Compound; Symmetry; Case; Method; Remark; Work function Φ [eV]
intermetallic TiNbNi2Zn2; -; thin (10-10)-oriented layer, approximately 15 Å thick, with Pd on the outermost Ni sites; DFT-PBEsol; -; 4.81
yttrium nitride (Y3N2); R-3m, No. 166; (11-20) surface plane, 5.2 Å thick layer; r²SCAN+SOC; -; 2.77
intermetallic TaPd; P4/nmm, No. 129; (1 0 0) surface plane, 4.9 Å thick layer; DFT-HSE06; -; 4.07
intermetallic PrSn3; -; thin (111)-oriented layer, approximately 8 Å thick, with In on the outermost Sn sites; DFT-PBEsol; -; 3.81
intermetallic Mg4RhPd2Au; R-3m, No. 166; (11-20) surface plane, 11.1 Å thick layer; rev-vdW-DF2; -; 4.39
intermetallic YNbSn; P4/nmm, No. 129; (1 0 0) surface plane, 10.4 Å thick layer; r²SCAN+rVV10; -; 3.83
intermetallic MoMn2Ga; Fm-3m, No. 225; (1 1 0) surface plane, 8.2 Å thick layer; optB86b-vdW; doubtful; 4.71
niobium cobalt telluride (NbCoTe2); Cmce, No. 64; 2D form, 2 layers thick; rVV10; -; 4.57
vanadium cobalt nickel silicide (V3CoNi2Si3); P3m1, No. 156; (11-20) surface plane, 3.7 Å thick layer; DFT-PBEsol; -; 4.60
intermetallic Co4Cu; -; thin (110)-oriented layer, thickness ≈ 12 Å, indexed as {210} in the underlying cubic cell, Ru substituted for the outermost Co; DFT-r2SCAN; -; 4.22
Ba2Ag; -; (100) film, about 12 Å thick; TM; -; 2.74
intermetallic Co3PdNi; R3m, No. 160; (11-20) surface plane, 6.4 Å thick layer; DFT-PBEsol; -; 4.61
magnesium rhodium carbide (Mg2Rh6C); Fm-3m, No. 225; (1 1 1) surface plane, 18.1 Å thick layer; DFT-r2SCAN; -; 4.66
Ti2Al3; P4/m; (110) surface, 8.9 Å film; DFT-PBEsol; -; 3.82
intermetallic CoPt5; P-62m, No. 189; (10-10) surface plane, 16.4 Å thick layer; WC; -; 5.23
zirconium copper silicide (ZrCu2Si2); I4/mmm, No. 139; (1 0 0) surface plane, 5.6 Å thick layer; DFT-r2SCAN; -; 4.54
intermetallic Zr3CoBi; P21/m, No. 11; (1 0 0) surface plane, 13.5 Å thick layer; MS-B86bl; -; 3.48
intermetallic Au5Ag2In3; C2/c, No. 15; (0 0 1) surface plane, 10.3 Å thick layer; SOGGA; -; 4.50
scandium manganese germanide (Sc2Mn3Ge); P63/mmc, No. 194; (10-10) surface plane, 8.5 Å thick layer; DFT-r2SCAN; doubtful; 3.34
Co3Ni; Pm-3m; (111) surface, 6.0 Å film; LDA+SOC; -; 5.48
Ba4Sr3Ca2; C2/m; (110) surface, 12.5 Å film; vdW-DF3-opt2; -; 2.68
Rh3Co7; Amm2; (110) surface, 7.8 Å film; DFT-HSE06; -; 4.31
InBiO2; P63/mmc; (10-10) surface, 8.7 Å film; DFT-PBEsol; doubtful; 4.29
intermetallic MnCo; Pmma, No. 51; (1 0 0) surface plane, 7.8 Å thick layer; DFT-r2SCAN; -; 5.29